r²SCAN+rVV10 run on silicon-rich hydrogenated amorphous silicon nitride (SiN:H) with 13% H (modelled as Si52N56H16), reaction Si-Si + HF → Si-F + H-Si of one molecule with one Si-Si bond, at one 2.44 Å bond picked for a low product, with the attacked Si bonded to 3 N and 1 Si, and the leaving Si to 3 N and 1 Si at angles of 90°, 114° and 119° to the bond, before the molecule comes (remark: the glass is a bond-switching model) finished: Bader effective charge of the Si being attacked = 2.32 e, Bader charge on the leaving Si atom = 2.27 e
optB88-vdW//rev-vdW-DF2 run on reaction Ti(N(CH3)2)(Cp)* → Ti(N(CH3)2)* + (Cp)* on N/Ti-terminated TiN(100) (remark: this method puts whole depositions too far uphill) finished: reaction energy at infinite separation of the adsorbed species = 2.03 eV
ωB97M-V//ωB97X-D3(BJ) run on the gas-phase dissociation RhCp(C2Me2)(CO)⁺ → Rh(C2Me2)(CO)⁺ + Cp, C2Me2: 2-butyne (remark: not checked against measurements) finished: 0 K dissociation energy = 3.47 eV
vdW-DF2 run on O3 adsorption complex on clean Cu(100), adsorbed without dissociation, 0.99/nm² (remark: at best metastable, as a reacted form is lower in r2SCAN+rVV10) finished: shortest interfacial O-Cu bond, adsorbate O to substrate Cu = 2.00 Å